rhombohedral potassium metaniobate (space group R3m, no. 160), magnesium replacing niobium (Mg$_{Nb}$), 25% Mg doping by PBEsol -> total spin moment m$_{s}$ of the cell 3 μB, highest spin moment of any atom 0.521 μB
WMoS$_{3}$Se (space group P$\bar{6}$m2, no. 187), vanadium replacing tungsten (site 2 of 2), sublattice concentration 1/6 by r2SCAN+D3(BJ) (remark: doubtful) -> total spin moment m$_{s}$ of the cell 0.203 μB, highest spin moment of any atom 0.144 μB
WAlO$_{4}$ (space group C2/m, no. 12), hafnium replacing aluminum (Hf$_{Al}$), sublattice concentration 1/6 by r2SCAN (remark: doubtful: the cell's symmetry or starting geometry may have kept it from a lower structure) -> total spin moment m$_{s}$ of the cell 1 μB, highest spin moment of any atom 0.522 μB
Cs$_{2}$ZnP$_{2}$Se$_{6}$ (space group P$\bar{1}$, no. 2), arsenic replacing selenium (As$_{Se}$) (site 1 of 6), sublattice concentration 1/24 by N12 -> total spin moment m$_{s}$ of the cell 1.003 μB, highest spin moment of any atom 0.220 μB
Sn$_{2}$TiO$_{4}$ (space group P4$_{2}$/mbc, no. 135), iron replacing tin (Fe$_{Sn}$), sublattice concentration 1/8 by LDA -> total spin moment m$_{s}$ of the cell 4 μB, highest spin moment of any atom 3.441 μB
LiNbO3-type lithium metatantalate, cadmium replacing tantalum (Cd$_{Ta}$), sublattice concentration 1/8 by r2SCAN+rVV10 -> total spin moment m$_{s}$ of the cell 1 μB, highest spin moment of any atom 0.316 μB
2H-molybdenum(IV) selenide, calcium replacing molybdenum (Ca$_{Mo}$), 12.5% Ca doping by LDA (remark: doubtful: the moment doesn't fit the electron count, so bands are partly filled on this k-mesh) -> total spin moment m$_{s}$ of the cell 1.234 μB, highest spin moment of any atom 0.271 μB
LaMnSbO$_{6}$ (space group P312, no. 149), neutral interstitial copper (Cu$_{i}$), 27 atoms per supercell by r2SCAN -> total spin moment m$_{s}$ of the cell 9.94 μB, highest spin moment of any atom 3.086 μB
K$_{2}$FeCuC$_{6}$N$_{6}$ (space group P$\bar{1}$, no. 2), neutral nitrogen vacancy defect (v$_{N}$) (site 3 of 3), 32 atoms per supercell by MS0 -> total spin moment m$_{s}$ of the cell 1 μB, highest spin moment of any atom 0.665 μB
Ga$_{2}$Al$_{3}$N$_{5}$ (space group Imm2, no. 44), cadmium replacing gallium (Cd$_{Ga}$), sublattice concentration 1/10 by HLE16 -> total spin moment m$_{s}$ of the cell 1 μB, highest spin moment of any atom 0.319 μB
NaSrRhF₆ (space group P312, trigonal), neutral interstitial Cu atom, 27-site supercell by r2SCAN+D3(BJ) -> total spin moment m$_{s}$ of the cell 1 μB, highest spin moment of any atom 0.475 μB
ZnIn$_{2}$SnO$_{6}$ (space group R3, no. 146), bismuth replacing tin (Bi$_{Sn}$), sublattice concentration 1/7 by r2SCAN (remark: doubtful: the moment doesn't fit the electron count, so bands are partly filled on this k-mesh) -> total spin moment m$_{s}$ of the cell 0.750 μB, highest spin moment of any atom 0.123 μB
RbNaMg$_{2}$P$_{2}$ (space group P4mm, no. 99), strontium replacing rubidium (Sr$_{Rb}$), sublattice concentration 1/8 by r2SCAN (remark: doubtful) -> total spin moment m$_{s}$ of the cell 0.500 μB, highest spin moment of any atom 0.027 μB
C$_{3}$N (space group Cmmm, no. 65), neutral carbon vacancy defect (v$_{C}$) (site 1 of 2), 32 atoms per supercell by rVV10 (remark: doubtful: the moment doesn't fit the electron count, so bands are partly filled on this k-mesh) -> total spin moment m$_{s}$ of the cell 1.556 μB, highest spin moment of any atom 0.313 μB
Cu2CdGeTe4 (space group I-42m), Ni substituting for Cu, 1 in 8 by N12-SX (remark: doubtful) -> total spin moment m$_{s}$ of the cell 0.999 μB
güggenite (MgCu$_{2}$O$_{3}$), chromium replacing copper (Cr$_{Cu}$), sublattice concentration 1/16 by HSE06 (remark: doubtful) -> total spin moment m$_{s}$ of the cell 1.575 μB
Sn$_{2}$Cr$_{3}$Se$_{8}$ (space group C2/m, no. 12), neutral tin vacancy defect (v$_{Sn}$), 26 atoms per supercell by HSE06 -> total spin moment m$_{s}$ of the cell 15.56 μB, highest spin moment of any atom 3.283 μB
BaMn$_{2}$As$_{2}$O (space group P4/mmm, no. 123), neutral manganese vacancy defect (v$_{Mn}$), 24 atoms per supercell by HSE03 -> total spin moment m$_{s}$ of the cell 4.791 μB, highest spin moment of any atom 3.815 μB
BaPbHf$_{2}$O$_{6}$ (space group Pmm2, no. 25), nitrogen replacing oxygen (N$_{O}$) (site 4 of 4), 4.17% N doping by PBEsol -> total spin moment m$_{s}$ of the cell 1.001 μB, highest spin moment of any atom 0.429 μB
gadolinium zirconate (space group Fd$\bar{3}$m, no. 227), phosphorus replacing oxygen (P$_{O}$) (next to 4 Gd), sublattice concentration 1/28 by PBEsol -> total spin moment m$_{s}$ of the cell 57 μB, highest spin moment of any atom 6.853 μB
CaY$_{2}$Se$_{4}$ (space group P2/m, no. 10), arsenic replacing selenium (As$_{Se}$) (4-fold site), sublattice concentration 1/16 by LDA -> total spin moment m$_{s}$ of the cell 0.953 μB, highest spin moment of any atom 0.253 μB
Sr2Bi2O5 (space group P21/m), Ge substituting for Bi (site 2 of 2), 1 in 8 by PBEsol -> total spin moment m$_{s}$ of the cell 1 μB, highest spin moment of any atom 0.121 μB
CaCu$_{2}$SiS$_{4}$ (space group I$\bar{4}$2m, no. 121), palladium replacing copper (Pd$_{Cu}$), sublattice concentration 1/8 by PBEsol -> total spin moment m$_{s}$ of the cell 0.999 μB, highest spin moment of any atom 0.364 μB
bridgmanite (magnesium metasilicate) (space group Pnma, no. 62), molybdenum replacing magnesium (Mo$_{Mg}$), sublattice concentration 1/8 by PBEsol (remark: doubtful: the cell isn't fully relaxed) -> total spin moment m$_{s}$ of the cell 2 μB, highest spin moment of any atom 1.220 μB
Al5PSb4 (space group I-4), neutral Al vacancy (next to 4 Sb), 40-atom cell by PBEsol+D3(BJ) (remark: doubtful: the moment doesn't fit the electron count, so bands are partly filled on this k-mesh) -> total spin moment m$_{s}$ of the cell 0.748 μB, highest spin moment of any atom 0.050 μB
Rb3NaRu2O8 (space group P-3m1), neutral Rb interstitial, 28-atom cell by r2SCAN -> total spin moment m$_{s}$ of the cell 7 μB, highest spin moment of any atom 0.893 μB
Ag$_{3}$NO$_{3}$Se (space group R3c, no. 161), cobalt replacing silver (Co$_{Ag}$), sublattice concentration 1/12 by PBEsol (remark: doubtful: the moment doesn't fit the electron count, so bands are partly filled on this k-mesh) -> total spin moment m$_{s}$ of the cell 2.376 μB, highest spin moment of any atom 2.023 μB
Ruddlesden-Popper dibarium stannate (space group I4/mmm, no. 139), arsenic replacing oxygen (As$_{O}$) (next to 1 Sn), sublattice concentration 1/20 by r2SCAN+D3(BJ) -> total spin moment m$_{s}$ of the cell 1 μB, highest spin moment of any atom 0.353 μB
magnesium boronitride (space group P4/mmm, no. 123), tin replacing boron (Sn$_{B}$), sublattice concentration 1/4 by TASK -> total spin moment m$_{s}$ of the cell 1 μB, highest spin moment of any atom 0.125 μB
Tl2HgSiTe4 (space group I-42m), neutral H interstitial, 32-atom cell by vdW-DF-cx (remark: doubtful: the moment doesn't fit the electron count, so bands are partly filled on this k-mesh) -> total spin moment m$_{s}$ of the cell 0.627 μB, highest spin moment of any atom 0.110 μB
B3 beryllium telluride, tin replacing tellurium (Sn$_{Te}$), sublattice concentration 1/27 by r2SCAN+D3(BJ)-ATM -> total spin moment m$_{s}$ of the cell 2 μB, highest spin moment of any atom 0.330 μB
CsAgCl$_{2}$ (space group P4/nmm, no. 129), neutral silver vacancy defect (v$_{Ag}$), 32 atoms per supercell by PBEsol (remark: doubtful) -> total spin moment m$_{s}$ of the cell 0.413 μB, highest spin moment of any atom 0.049 μB